Simulation summary

HSE06+D3 run on Hf3TiS4Se4 (Pm), isolated sheet, 2 monolayers finished: E_vac − E_VBM = 6.22 eV